DFT results

PET-MAD-S 1.6 (machine-learned potential) predicts that a (010)-oriented intermetallic Sr4Ca3Au2 surface in C2/m (thickness t = 4.1 Å) has a surface energy of 0.5 J/m².

r2SCAN+SOC gives the (100) surface of RbCuCl3 in I4/mmm (10.2 Å film) (remark: doubtful: it includes the strain energy of another functional's geometry) a surface energy of 0.2 J/m².

SevenNet-l3i5 (machine-learned potential) predicts that the (110) face of RbTlO (rubidium thallium oxide) in C2/m (thickness t = 10.6 Å) has a surface energy of 0.2 J/m².

HSE predicts that the (110) surface of WIr2In in P4/mmm (12.1 Å film) (remark: doubtful: it includes the strain energy of another functional's geometry) has a surface energy of 2.3 J/m².

HSE predicts that the (010) surface of LiAg3Ru2O6 in C2/m (8.9 Å film) (remark: doubtful: it includes the strain energy of another functional's geometry) has a surface energy of 1.4 J/m².

PET-MAD-S 1.6 (machine-learned potential) predicts that a (001)-oriented CuSeTe surface in P213 (thickness t = 6.3 Å) has a surface energy of 0.1 J/m².

HSE predicts that a (100)-oriented AlAs3B2 surface in I-4m2 (thickness t = 7.1 Å) (remark: doubtful: it includes the strain energy of another functional's geometry) has a surface energy of 1.0 J/m².

r²SCAN predicts that the (100) surface of MgHg2Se3 in Imm2 (10.8 Å film) has a surface energy of 0.3 J/m².

MACE-MPA-0 (machine-learned potential) gives the (110) surface of PdNi4Cu4 in I4/mmm (10.7 Å film) a surface energy of 2.2 J/m².

r²SCAN gives a (100)-oriented ordered W0.5Mo0.5 surface in P4/nmm (thickness t = 4.4 Å) a surface energy of 3.1 J/m².

MACE-MPA-0 (machine-learned potential) predicts that a (110)-oriented intermetallic Ta5Fe surface in P4/mmm (thickness t = 9.0 Å) has a surface energy of 2.3 J/m².

HSE predicts that a (110)-oriented intermetallic HfCoNiIn surface in F-43m (thickness t = 4.4 Å) (remark: doubtful: it includes the strain energy of another functional's geometry) has a surface energy of 2.0 J/m².

GGA-PBEsol predicts that a (010)-oriented intermetallic Sr2AuIn3 surface in Cm (thickness t = 7.3 Å) has a surface energy of 0.8 J/m².

HSE predicts that the (110) face of Y3AlN (yttrium aluminum nitride) in Cmcm (thickness t = 13.6 Å) (remark: doubtful: it includes the strain energy of another functional's geometry) has a surface energy of 1.1 J/m².

GGA-PBEsol predicts that a (101)-oriented T-NbO4Y surface (thickness t = 14.0 Å) has a surface energy of 1.1 J/m².

DFT-LDA gives the (110) face of Tl2Cu2SnSe4 (thallium copper tin selenide) in Fmm2 (thickness t = 8.0 Å) (remark: doubtful: it includes the strain energy of another functional's geometry) a surface energy of 0.3 J/m².

GGA-PBEsol predicts that the (100) face of CrP2 (chromium phosphide) in C2/m (thickness t = 14.1 Å) has a surface energy of 1.7 J/m².

r2SCAN+rVV10+SOC gives a (100)-oriented intermetallic Hf2Al surface in I4/mcm (thickness t = 6.8 Å) (remark: doubtful: it includes the strain energy of another functional's geometry) a surface energy of 2.4 J/m².

GGA-PBEsol gives a (100)-oriented intermetallic La3Co surface in Pnma (thickness t = 3.5 Å) a surface energy of 1.1 J/m².

HISS gives the (010) surface of Y4AlCl5 in C2/m (7.5 Å film) (remark: doubtful: it includes the strain energy of another functional's geometry) a surface energy of 0.7 J/m².

HSE predicts that a (10-10)-oriented intermetallic YCuZn surface in P-62m (thickness t = 18.3 Å) (remark: doubtful: it includes the strain energy of another functional's geometry) has a surface energy of 1.5 J/m².

r²SCAN predicts that a (311)-oriented intermetallic Ra2Sn surface in Fm-3m (thickness t = 10.2 Å) has a surface energy of 0.5 J/m².

SOGGA gives the (11-20) face of WTi2VC4 (tungsten titanium vanadium carbide) in R3m (thickness t = 7.5 Å) (remark: doubtful: it includes the strain energy of another functional's geometry) a surface energy of 3.5 J/m².

PBEsol+SOC gives a (001)-oriented Cl4Cs2O2Pu surface in C2/m (thickness t = 5.9 Å) (remark: doubtful: differences from other cells or methods may come from unequal k-meshes, smearings or other settings) a surface energy of 0.1 J/m².

HSE gives a (100)-oriented intermetallic VRh2Pt surface in Ama2 (thickness t = 6.5 Å) (remark: doubtful: it includes the strain energy of another functional's geometry) a surface energy of 2.3 J/m².

r²SCAN gives a (11-20)-oriented Ca2LuO6Sb surface in R-3 (thickness t = 11.4 Å) a surface energy of 1.3 J/m².

GGA-PBEsol predicts that the (001) surface of CsZnI3 in C2/m (12.3 Å film) has a surface energy of 0.0 J/m².

GGA-PBEsol predicts that the (100) face of NpAu2Si2 (neptunium gold silicide) in I4/mmm (thickness t = 4.2 Å) has a surface energy of 1.4 J/m².

r²SCAN predicts that the (11-20) face of YNiAl4Ge2 (yttrium nickel aluminum germanide) in R-3m (thickness t = 4.1 Å) has a surface energy of 1.3 J/m².

PET-MAD-S 1.6 (machine-learned potential) gives the (010) face of BaScAuSe3 (barium scandium gold selenide) in P21/m (thickness t = 6.1 Å) a surface energy of 0.7 J/m².

MACE-MPA-0 (machine-learned potential) predicts that a (110)-oriented intermetallic SrCa2Zn3 surface in P4/mmm (thickness t = 10.4 Å) has a surface energy of 0.5 J/m².

DFT-LDA gives the (11-20) surface of WC-type HfS in P-6m2 (8.4 Å film) (remark: doubtful: it includes the strain energy of another functional's geometry) a surface energy of 2.1 J/m².